DFT results

Ag2CuFeO4 in P2/m by r2SCAN+U → hole mass (normal to the bc plane) 1.6 m_e, hole mass (along b) 1.7 m_e, hole mass (along c) 3.2 m_e
rhombohedral FrSbO$_{3}$ in #148 by r2SCAN+rVV10 → hole mass (in the ab plane) 4.8 m_e, hole mass (along c) 15 m_e
rhombohedral CsNa$_{2}$SbBr$_{6}$ in #146 by r2SCAN+rVV10 → hole mass (in the ab plane) 9.0 m_e, hole mass (along c) 13 m_e
orthorhombic Rb$_{2}$KGaSb$_{2}$ in #72 by r2SCAN+rVV10 → hole mass (along c) 1.2 m_e, hole mass (along b) 1.6 m_e, hole mass (along a) 2.1 m_e
rhombohedral AuSiP in #160 by DFT (r2SCAN) → hole mass (in the ab plane) 2.4 m_e, hole mass (along c) 0.095 m_e
monoclinic Na$_{2}$CuPd$_{2}$O$_{6}$ in #12 by DFT (r2SCAN) → hole mass (along b) 13 m_e, hole mass (at 3° from a) 36 m_e, hole mass (at 3° from the normal to the ab plane) 48 m_e
rhombohedral Cs$_{2}$K$_{2}$HgAs$_{2}$ in #166 by r2SCAN+rVV10 → hole mass (in the ab plane) 2.0 m_e, hole mass (along c) 1.0 m_e
monoclinic AgAuO$_{2}$ in #12 by r2SCAN+rVV10 → hole mass (along b) 0.59 m_e, hole mass (at 4° from c) 1.1 m_e, hole mass (at 4° from the normal to the bc plane) 2.8 m_e
tetragonal CrGeWO$_{6}$ in #102 by r2SCAN+U → hole mass (in the ab plane) 7.7 m_e, hole mass (along c) 2.9 m_e
C6H20FeN14O8 in P-1 by r2SCAN+rVV10 → hole mass (at 6° from [111]) 36 m_e
Cs4Ho3ErSe8 in R-3m by r2SCAN+rVV10 → hole mass (in the ab plane) 0.51 m_e, hole mass (along c) 3.9 m_e
C18H14O in P21 by r2SCAN+rVV10 → hole mass (along b) 0.72 m_e, hole mass (along a) 1.3 m_e
CaFe2O4-type BaDy$_{2}$O$_{4}$ by DFT (r2SCAN) → hole mass (along c) 2.3 m_e, hole mass (along b) 2.6 m_e, hole mass (along a) 5.8 m_e
CaAl2O4 in P63 by DFT (r2SCAN) → hole mass (in the ab plane) 7.0 m_e, hole mass (along c) 2.0 m_e
K3Mg2NpS6 in C2/m by DFT (r2SCAN) → hole mass (along b) 8.6 m_e, hole mass (at 8° from [10−1]) 10 m_e, hole mass (at 16° from [101]) 28 m_e
orthorhombic BeHBr in #36 by r2SCAN+rVV10 → hole mass (along b) 0.93 m_e, hole mass (along a) 1.6 m_e, hole mass (along c) 1.8 m_e